Calculated properties

Calculations on the adsorbed product of the step O-MoCl4* + N2H4 → O-MoCl3(NHNH2)* + HCl (earlier: MoCl5 binds at O-H and loses Cl as HCl) on (101)-oriented α-cristobalite SiO2 with a single-silanol surface concentration of 4.9 × 10¹⁴ cm⁻² (coverage 0.61 per nm²) with r2SCAN on r2SCAN+rVV10 geometries (remark: the product may have lower forms) yield an E_vac(with adsorbate) − E_vac(without adsorbate) of 0.21 eV.